r²SCAN predicts that Sr2Ni3AgAs4 (space group P-4m2) has a Ni–As nearest-neighbor distance of 2.40 Å, an Ag–As nearest-neighbor distance of 2.60 Å and a Sr–As nearest-neighbor distance of 3.23 Å.

r2SCAN+U predicts that BiZnCrO5 (space group P21/c) has a Cr–O nearest-neighbor distance of 1.66 Å, a Zn–O nearest-neighbor distance of 1.98 Å and a Bi–O nearest-neighbor distance of 2.19 Å.

r²SCAN gives YZn4Si2 (space group Cmmm) a closest Si–Si contact distance of 2.35 Å, a Zn–Si nearest-neighbor distance of 2.49 Å and an Y–Si nearest-neighbor distance of 3.04 Å.

r2SCAN+rVV10 predicts that PdVTe4 (space group Cm) has a V–Te nearest-neighbor distance of 2.57 Å and a Pd–Te nearest-neighbor distance of 2.71 Å.

r²SCAN gives NiIrPt2 (space group Cmmm) a Ni–Ir nearest-neighbor distance of 2.70 Å and a closest Pt–Pt contact distance of 2.70 Å.

r²SCAN predicts that CaAu4Zn2Al (space group R-3m) has an Au–Al nearest-neighbor distance of 2.59 Å, an Au–Zn nearest-neighbor distance of 2.60 Å and a Ca–Au nearest-neighbor distance of 3.10 Å.

r²SCAN gives La2IrPt3Al4 (space group P-4m2) an Ir–Al nearest-neighbor distance of 2.50 Å, a Pt–Al nearest-neighbor distance of 2.50 Å and a La–Pt nearest-neighbor distance of 3.28 Å.

r²SCAN predicts that LaMg2Cu2Sn2 (space group R-3m) has a Cu–Sn nearest-neighbor distance of 2.61 Å, a Mg–Cu nearest-neighbor distance of 2.93 Å and a La–Sn nearest-neighbor distance of 3.36 Å.